First-principles data

## PtAg₃ (Pm3̄m, #221), point defect Al_Pt, substituted fraction x = 1/8
PET-OMat-S (machine-learned potential) results
substitution energy: -0.41 eV

## AgTe₃I (Pmna, #53), point defect S_Te (3-fold site), substituted fraction x = 1/24
DFT-r2SCAN results
substitution energy: 0.12 eV

## K₃BAs₂ (C2/c, #15), point defect Te_As, substituted fraction x = 1/8
DFT-r2SCAN results
substitution energy: 0.56 eV

## Cu₂GeTe₃ (Cm, #8), point defect Zn_Ge, substituted fraction x = 1/5
DFT-PBEsol results
substitution energy: -0.69 eV

## Zr3Al2O (P4132), Cl substituting for O, 1 in 4
WC results
remark: doubtful: it includes the strain energy of another functional's geometry
substitution energy: 3.94 eV

## A15 Nb₃Si (Pm3̄n, #223), point defect Mo_Si, substituted fraction x = 1/8
DFT-r2SCAN results
substitution energy: 0.99 eV

## CaNiAgGe (P4/nmm), Si substituting for Ge, 1 in 8
DFT-HSE06 results
substitution energy: -0.18 eV

## InGaAlSb₃ (Pm, #6), point defect Pb_Al (site 2 of 2), substituted fraction x = 1/4
PET-MAD-S 1.6 (machine-learned potential) results
substitution energy: 0.87 eV

## infinite-layer SrCuO2 (P4/mmm), F substituting for O, 1 in 16
DFT-r2SCAN results
substitution energy: -1.71 eV

## GeBi4Te7 (P-3m1), Hg substituting for Bi (site 1 of 2), 1 in 12
DFT (LDA) results
remark: doubtful: it includes the strain energy of another functional's geometry
substitution energy: 0.95 eV

## Ti₄MoC₅ (R3̄m, #166), point defect B_C (site 1 of 3), substituted fraction x = 1/20
DFT-PBEsol results
substitution energy: 1.11 eV

## In₂AlAs₃ (Cm, #8), point defect Cd_Al, substituted fraction x = 1/5
PET-OMat-S (machine-learned potential) results
substitution energy: 1.06 eV

## La₂RhSi₃ (P6/mmm, #191), point defect Ga_Si, substituted fraction x = 1/12
r2SCAN+SOC results
remark: doubtful: it includes the strain energy of another functional's geometry
substitution energy: 0.44 eV

## Zr₄GaGe₇ (C2, #5), point defect Pb_Ga, substituted fraction x = 1/4
SOGGA results
remark: doubtful: it includes the strain energy of another functional's geometry
substitution energy: 1.31 eV

## Nb3S4 (P63/m), Ir substituting for Nb, 1 in 12
vdW-DF2 results
remark: doubtful: it includes the strain energy of another functional's geometry
substitution energy: 2.71 eV

## Ba2Au3CuAs4 (C222), Ge substituting for As (site 3 of 3), 1 in 12
PET-MAD-S 1.6 (machine-learned potential) results
substitution energy: 0.42 eV

## Ta2WMoS8 (P-6m2), Sb substituting for W, 1 in 4
rev-vdW-DF2 results
substitution energy: 4.82 eV

## K₂AuSb (Cmcm, #63), point defect Cd_Au, substituted fraction x = 1/8
DFT-PBEsol results
remark: doubtful
substitution energy: 0.85 eV

## Pt₂Cu (P3m1, #156), point defect Ag_Cu (next to 3 Cu and 9 Pt), substituted fraction x = 1/12
DFT-r2SCAN results
substitution energy: 0.34 eV

## BiGaO₂S (P4mm, #99), point defect Te_S, substituted fraction x = 1/6
DFT-r2SCAN results
substitution energy: 1.71 eV

## WAl₄ (Cm, #8), point defect Ta_W (10-fold site), substituted fraction x = 1/6
DFT-HSE06 results
substitution energy: 0.18 eV

## PtS (P4₂/mmc, #131), point defect Sn_Pt, substituted fraction x = 1/16
r2SCAN+rVV10 results
substitution energy: 0.79 eV

## Ca₂Sb₂O₇ (Fd3̄m, #227), point defect Bi_Sb, substituted fraction x = 1/8
DFT-HSE06 results
remark: doubtful: it includes the strain energy of another functional's geometry
substitution energy: 2.92 eV

## SrPtZn (P6₃/mmc, #194), point defect In_Zn, substituted fraction x = 1/8
rSCAN results
remark: doubtful: it includes the strain energy of another functional's geometry
substitution energy: 0.13 eV